Simulation summary

A neutral interstitial carbon atom in Y2Sc2Ge2N in #139 (35-atom cell) was studied in r²SCAN, where its density of states within about 0.4 eV of the Fermi level equals 0.476 states/eV per atom.
A palladium dopant on a silicon site in CoNiSi in #62 (1 in 8) was studied in HSE, where its density of states within about 0.4 eV of the Fermi level equals 0.283 states/eV per atom, its spin polarisation near the Fermi level equals -8.24 %, its net spin moment of the cell equals 12.54 μB and its largest spin moment on one atom equals 1.682 μB.
Mg2Pd2Pt4B in #139 was studied in GGA-PBEsol, where its density of states within about 0.4 eV of the Fermi level equals 0.517 states/eV per atom and its energy of mixing from Mg2Pt6B and Mg2Pd6B in the Fm-3m structure equals -15.51 meV/atom.
A beryllium dopant on a platinum site in fluorite-type PtSn2 (1 in 8) was studied in r2SCAN+SOC, where its density of states within about 0.4 eV of the Fermi level equals 0.337 states/eV per atom.
A neutral zirconium antisite on the tin site in Zr6CoSn2 in #189 (27-atom cell) was studied in TM, where its density of states within about 0.4 eV of the Fermi level equals 1.023 states/eV per atom.
Within r²SCAN, a neutral germanium antisite on the silicon site (site 2 of 4) in Si4GeSn3 in #156 (32-atom cell) is found to have a density of states within about 0.4 eV of the Fermi level of 0.066 states/eV per atom.
A gallium dopant on an aluminum site (12-fold site) in ε-Fe5Al8 (1 in 16) was studied in OFR2, where its density of states within about 0.4 eV of the Fermi level equals 0.436 states/eV per atom, its spin polarisation near the Fermi level equals -42.75 %, its net spin moment of the cell equals 15.86 μB and its largest spin moment on one atom equals 2.003 μB.
A neutral Sr vacancy (9-fold site) in Sr3InO in Pmma (30-atom cell) was studied in GGA-PBEsol, where its density of states within about 0.4 eV of the Fermi level equals 0.545 states/eV per atom.